Formula  Space group  Theory  net magnetic moment μ [Bohr magnetons per atom]
copper(II) hexafluorozirconate (CuZrF6)  C2/m  r2SCAN+D3(BJ)-ATM  0.12